Calculated properties

Cu1 F5 Fr1 (Immm, no. 71) was studied in r2SCAN, where its electrons per atom (filled shells, Cu 3d) equals 8.6, its band centre from the valence band top (filled shells, Cu 3d) equals -3.98 eV, its electrons per atom (filled shells, F 2p) equals 5.5 and its band centre from the valence band top (filled shells, F 2p) equals -1.75 eV.